Calculated properties

[r²SCAN+rVV10] Rb3TaTe2S2 [Fmm2, #42]: E(VB) − E(VB−1) = 0.28 eV